Formula & Space group & Case & Theory & Result \\
\hline
La2PtAlSn2 & Imm2 & +1.6% biaxial strain in the (001) plane & PBE & a 4.517 Å; cell length b 4.518 Å; c 16.13 Å; D_calc 7.437 g/cm3; nearest-neighbor distance averaged over all atoms 2.898 Å; shortest Sn–X distance (X in the first shell) 2.627 Å \\
In₂STe & Fmmm & +0.5% biaxial strain in the (001) plane & PBEsol & calculated band gap Eg 0.00 eV \\